With r2SCAN meta-GGA, we obtain for Ti5In2Sb (I4/mcm) a formation energy of -0.26 eV per atom.
Calculations on the (011) face of VMo (Cmmm) with r2SCAN meta-GGA yield a work function Φ of 3.90 eV.